AlCo₇ (Fm3̄m), iridium atom occupying a cobalt lattice site (next to 12 Co), 1 in 28; HISS; density of states within about 0.4 eV of the Fermi energy: 0.261 states/eV per atom; spin polarization near EF: -0.99 %; net magnetic moment of the simulation cell (spin only): 44.62 μB; maximum local spin moment: 1.847 μB
RuVTi (I4mm), hafnium atom occupying a titanium lattice site, 1 in 9; HSE06 hybrid DFT; density of states within about 0.4 eV of the Fermi energy: 0.359 states/eV per atom
SnZrNb2S8 (P3m1), Cu substituting for Sn, 1 in 4; rVV10; density of states within about 0.4 eV of the Fermi energy: 0.455 states/eV per atom
AlV₂ (I4/mmm); HSE06 hybrid DFT; density of states within about 0.4 eV of the Fermi energy: 0.573 states/eV per atom
ScMo2Al4 (I4/mmm), neutral Mo vacancy, 28-atom cell; AM05; density of states within about 0.4 eV of the Fermi energy: 0.496 states/eV per atom
Zn₅PdSc₂ (P2₁/m), zirconium atom occupying a scandium lattice site (10-fold site), 1 in 8; r2SCAN meta-GGA; density of states within about 0.4 eV of the Fermi energy: 0.435 states/eV per atom
SnCu₃ (P6₃/mmc); optB88-vdW; density of states within about 0.4 eV of the Fermi energy: 0.255 states/eV per atom
RhPtPdSn (Pmmm); TM; density of states within about 0.4 eV of the Fermi energy: 0.768 states/eV per atom
CdNi₄Er (F4̄3m); PBEsol+U; density of states within about 0.4 eV of the Fermi energy: 1.455 states/eV per atom; spin polarization near EF: -46.74 %; maximum local spin moment: 2.717 μB
Pd₆HfCa (P4/mmm); HSE06 hybrid DFT; density of states within about 0.4 eV of the Fermi energy: 0.271 states/eV per atom
Cu₄PdPt₄ (I4/mmm), neutral hydrogen in an interstitial position, 27-atom cell; r²SCAN+D3(BJ)-ATM+SOC; density of states within about 0.4 eV of the Fermi energy: 0.637 states/eV per atom
CdAg₃ (Pm3̄m); OFR2; density of states within about 0.4 eV of the Fermi energy: 0.266 states/eV per atom
Ru2Si (Pnma), Ag substituting for Si, 1 in 8; DFT-LDA; density of states within about 0.4 eV of the Fermi energy: 0.914 states/eV per atom
PdFe₁₅ (Pm3̄m), neutral palladium-on-iron antisite defect (site 4 of 4), 32-atom cell; r²SCAN+rVV10; density of states within about 0.4 eV of the Fermi energy: 0.593 states/eV per atom; spin polarization near EF: -56.28 %; net magnetic moment of the simulation cell (spin only): 79.07 μB; maximum local spin moment: 2.858 μB
Pd₂Nb (Immm); r²SCAN+SOC; density of states within about 0.4 eV of the Fermi energy: 0.612 states/eV per atom
Cu₁₀MgSr (Pmmm); HSE06 hybrid DFT; density of states within about 0.4 eV of the Fermi energy: 0.278 states/eV per atom
Al₂Cu₂Ag (P4/mbm), neutral copper vacancy defect, 40-atom cell; BLYP; density of states within about 0.4 eV of the Fermi energy: 0.257 states/eV per atom
AuYMg₂ (F4̄3m), neutral yttrium-on-magnesium antisite defect (next to 4 Mg and 4 Y), 32-atom cell; DFT (PBEsol); density of states within about 0.4 eV of the Fermi energy: 0.436 states/eV per atom
InAu₆ (P4/mmm), lead atom occupying an indium lattice site, 1 in 4; WC; density of states within about 0.4 eV of the Fermi energy: 0.302 states/eV per atom
Ba₂Zn₂GeSn (P6̄m2), bismuth atom occupying a tin lattice site, 1 in 4; r2SCAN meta-GGA; density of states within about 0.4 eV of the Fermi energy: 0.368 states/eV per atom
VMo₂WS₈ (P3m1), neutral tungsten-on-molybdenum antisite defect (site 1 of 2), 36-atom cell; rVV10; density of states within about 0.4 eV of the Fermi energy: 0.149 states/eV per atom; spin polarization near EF: -32.55 %; net magnetic moment of the simulation cell (spin only): 2.512 μB; maximum local spin moment: 0.764 μB
ordered TaSe₁.₅Te₀.₅ (P6̄m2), chlorine atom occupying a selenium lattice site (site 3 of 3), 1 in 18; rev-vdW-DF2; density of states within about 0.4 eV of the Fermi energy: 0.739 states/eV per atom
RhPdSrGe₂ (P4/nmm), neutral nitrogen in an interstitial position, 30-atom cell; rev-vdW-DF2; density of states within about 0.4 eV of the Fermi energy: 0.395 states/eV per atom
CoCaTeO₆ (P312); r²SCAN+rVV10; density of states within about 0.4 eV of the Fermi energy: 0.184 states/eV per atom; spin polarization near EF: -84.64 %; maximum local spin moment: 0.848 μB
Co2AuSi4 (R-3m), Ga substituting for Si (10-fold site), 1 in 16; AM05; density of states within about 0.4 eV of the Fermi energy: 0.396 states/eV per atom
Bi₄SeS₂ (R3̄m), neutral selenium vacancy defect, 28-atom cell; vdW-DF-cx; density of states within about 0.4 eV of the Fermi energy: 0.288 states/eV per atom
Nb6Mo5Al (C2/m), neutral Mo vacancy (site 2 of 3), 24-atom cell; r2SCAN meta-GGA; density of states within about 0.4 eV of the Fermi energy: 0.699 states/eV per atom
NiCu₂V₁₈P₃ (P3); vdW-DF2; density of states within about 0.4 eV of the Fermi energy: 1.158 states/eV per atom
In7AsSb6 (Cm), Cd substituting for In (site 7 of 7), 1 in 21; HISS; density of states within about 0.4 eV of the Fermi energy: 0.124 states/eV per atom
Fe₃VTa₂ (P6₃/mmc), neutral tantalum vacancy defect, 36-atom cell; DFT (PBEsol); density of states within about 0.4 eV of the Fermi energy: 1.252 states/eV per atom; spin polarization near EF: -8.50 %; net magnetic moment of the simulation cell (spin only): 12.37 μB; maximum local spin moment: 1.030 μB
Al₆CoRh₂Ru₃ (Immm), neutral cobalt-on-ruthenium antisite defect (site 2 of 2), 24-atom cell; r2SCAN meta-GGA; density of states within about 0.4 eV of the Fermi energy: 0.311 states/eV per atom
NbTaHf₂C₄ (I4/mmm), silicon atom occupying a carbon lattice site (next to 4 Hf, 1 Nb and 1 Ta), 1 in 16; r2SCAN meta-GGA; density of states within about 0.4 eV of the Fermi energy: 0.277 states/eV per atom